First-principles data

RPBE predicts that an isolated Pd adatom at the A-type step (square microfacet) of Ag(111) (remark: the same calculation in r2SCAN+rVV10 missed its lab check on metal adatoms) has an adsorption energy at the step foot, relative to the free atom (negative = bound) of -2.697 eV.